Calculated properties

Si [P63/mmc], C on Si's site at the I3 (T2) stacking fault on (0001), charge 0, relative to its site in the bulk; PBEsol on rescaled r2SCAN geometries (VASP) (remark: not checked against measurements); site energy (1.2 Å from the fault's middle, in hexagonal stacking): -0.018 eV; site energy (2.0 Å from the fault's middle, in cubic stacking): -0.042 eV; site energy (4.3 Å from the fault's middle, in cubic stacking): -0.043 eV